At the DFT-r2SCAN level, Ba4Cu3Al (Pmm2, no. 25) shows a states at the Fermi level per eV per atom of its element (Ba 5d) of 1.11, a states at the Fermi level per eV per atom of its element (Cu 3d) of 0.11 and a states at the Fermi level per eV per atom of its element (Al 3p) of 1.01.